Q: What does SCAN+rVV10 give for hexagonal RbY2TlS4 (space group P-6m2, hexagonal) (remark: doubtful)?
A: The electron effective mass is 0.83 m_e.

Task: estimate the GGA-PBEsol result for orthorhombic Ru3RhAu4 (space group C222, orthorhombic).
Answer: volume 15 Å³/atom

Task: estimate the vdW-DF3-opt2 result for tetragonal NbW2Pd3 (space group P4/mmm, tetragonal).
Answer: volume 15 Å³/atom

Task: estimate the mBEEF result for CoGe2 (space group C2/m) (remark: doubtful: it includes the strain energy of another functional's geometry).
Answer: formation energy -0.1 eV/atom